Ba2YO4 (I4/mmm, No. 139) / DFT (r2SCAN) / ratio of bulk to shear moduli (K/G): 2.16 / speed of sound (longitudinal): 5.12 km s⁻¹ / v_t: 2.74 km s⁻¹ / Debye sound velocity v_D: 3.06 km s⁻¹ / Θ_D: 345 K / minimum lattice thermal conductivity κ_min: 0.85 W/(m·K)
Cs3Rb2InBr6 (C2/m, No. 12) / r²SCAN+rVV10 / ratio of bulk to shear moduli (K/G): 2.57 / speed of sound (longitudinal): 2.50 km s⁻¹ / v_t: 1.27 km s⁻¹ / Debye sound velocity v_D: 1.42 km s⁻¹ / Θ_D: 121 K / minimum lattice thermal conductivity κ_min: 0.23 W/(m·K)
Sr6Bi2AsP (P2_1/c, No. 14) / r²SCAN+rVV10 / ratio of bulk to shear moduli (K/G): 1.96 / speed of sound (longitudinal): 3.49 km s⁻¹ / v_t: 1.92 km s⁻¹ / Debye sound velocity v_D: 2.14 km s⁻¹ / Θ_D: 191 K / minimum lattice thermal conductivity κ_min: 0.36 W/(m·K)
MgPtZn (Cmcm, No. 63) / DFT (r2SCAN) (remark: metallic, and in good metals electrons carry most of the heat) / ratio of bulk to shear moduli (K/G): 2.55 / speed of sound (longitudinal): 4.04 km s⁻¹ / v_t: 2.05 km s⁻¹ / Debye sound velocity v_D: 2.30 km s⁻¹ / Θ_D: 268 K / minimum lattice thermal conductivity κ_min: 0.70 W/(m·K)
C36H34N2NiO6 (P-1, No. 2) / r²SCAN+rVV10 / ratio of bulk to shear moduli (K/G): 2.07 / speed of sound (longitudinal): 4.15 km s⁻¹ / v_t: 2.25 km s⁻¹ / Debye sound velocity v_D: 2.51 km s⁻¹ / Θ_D: 355 K / minimum lattice thermal conductivity κ_min: 1.1 W/(m·K)
HfNi4P2 (P4_2/mnm, No. 136) / DFT (r2SCAN) (remark: metallic, and in good metals electrons carry most of the heat) / ratio of bulk to shear moduli (K/G): 2.50 / speed of sound (longitudinal): 5.91 km s⁻¹ / v_t: 3.02 km s⁻¹ / Debye sound velocity v_D: 3.38 km s⁻¹ / Θ_D: 441 K / minimum lattice thermal conductivity κ_min: 1.3 W/(m·K)
CaGa4O7 (Pmn21) / DFT (r2SCAN) / ratio of bulk to shear moduli (K/G): 1.31 / speed of sound (longitudinal): 3.11 km s⁻¹ / v_t: 1.91 km s⁻¹ / Debye sound velocity v_D: 2.11 km s⁻¹ / Θ_D: 260 K / minimum lattice thermal conductivity κ_min: 0.66 W/(m·K)
SrAg2AlSi (Imm2) / DFT (r2SCAN) (remark: metallic, and in good metals electrons carry most of the heat) / ratio of bulk to shear moduli (K/G): 2.17 / speed of sound (longitudinal): 4.49 km s⁻¹ / v_t: 2.40 km s⁻¹ / Debye sound velocity v_D: 2.68 km s⁻¹ / Θ_D: 288 K / minimum lattice thermal conductivity κ_min: 0.68 W/(m·K)